Calculated properties

Mg4IrRh3 [R-3m, rhombohedral], neutral Ir vacancy defect, supercell size: 32 atoms by DFT-r2SCAN -> density of states within about 0.4 eV of the Fermi energy 0.669 states/eV per atom
ScHf3Zn8 [P3m1, trigonal] by DFT-HSE06 -> density of states within about 0.4 eV of the Fermi energy 0.645 states/eV per atom
Mg5Pd4In4 [P-1, triclinic], neutral Mg-on-In antisite, supercell size: 26 atoms by DFT-r2SCAN (remark: doubtful) -> density of states within about 0.4 eV of the Fermi energy 0.254 states/eV per atom
ε-TaN [P-62m, hexagonal] by DFT-r2SCAN -> density of states within about 0.4 eV of the Fermi energy 0.098 states/eV per atom
Ti4Ir4SiGe3 [Pm, monoclinic] by DFT-r2SCAN -> density of states within about 0.4 eV of the Fermi energy 0.630 states/eV per atom, TiIrSi–TiIrGe mixing energy (Pnma endmembers as reference) -2.387 meV per atom
Ir3Si [I4/mcm, tetragonal] by DFT (LDA) (remark: doubtful: the average over energy may be far from the value at the Fermi level itself, and can even change the other way) -> density of states within about 0.4 eV of the Fermi energy 0.617 states/eV per atom
Ti4InN2S [P-6m2, hexagonal], neutral Ti vacancy defect (site 2 of 2), supercell size: 32 atoms by MS-PBEl -> density of states within about 0.4 eV of the Fermi energy 0.459 states/eV per atom
SrRhAs [P63/mmc], neutral As interstitial, 24-atom cell by HSE12 -> density of states within about 0.4 eV of the Fermi energy 0.414 states/eV per atom
CaZn11 [I41/amd, tetragonal], Cd on the Zn site (site 1 of 3), on 1 of 22 sublattice sites by DFT-HSE06 -> density of states within about 0.4 eV of the Fermi energy 0.176 states/eV per atom
GeSi7 [R-3m], As substituting for Si (next to 6 Si), 1 in 28 by MS0 -> density of states within about 0.4 eV of the Fermi energy 0.431 states/eV per atom
Ta2Co [I4/mcm, tetragonal], Ga on the Ta site, on 1 of 16 sublattice sites by r2SCAN+rVV10 -> density of states within about 0.4 eV of the Fermi energy 0.860 states/eV per atom
VO [P4/nmm, tetragonal], neutral vanadium vacancy defect, supercell size: 32 atoms by DFT-PBEsol -> density of states within about 0.4 eV of the Fermi energy 0.541 states/eV per atom, spin polarization near the Fermi level 4.76 %, net spin magnetisation per cell 2.182 μB, max. atomic spin moment ms 1.564 μB
Zr6BI12 [R-3, rhombohedral], Hf on the Zr site, on 1 of 12 sublattice sites by HISS (remark: doubtful: the average over energy may be far from the value at the Fermi level itself, and can even change the other way) -> density of states within about 0.4 eV of the Fermi energy 0.148 states/eV per atom
Ta5Te2, 2D slab by DFT-PBEsol -> density of states within about 0.4 eV of the Fermi energy 0.711 states/eV per atom
D0c Pt3Al, Ge on the Pt site (site 1 of 2), doped with 4.17% germanium by TM -> density of states within about 0.4 eV of the Fermi energy 0.458 states/eV per atom
WMn2 [Fd-3m], Ti substituting for Mn, 1 in 16 by HSEsol -> density of states within about 0.4 eV of the Fermi energy 0.781 states/eV per atom